Formula & Symmetry & Functional & Average volume per atom [Å3/atom] \\
\hline
YCuP & #187 & SevenNet-0 (machine-learned potential) & 17.8 \\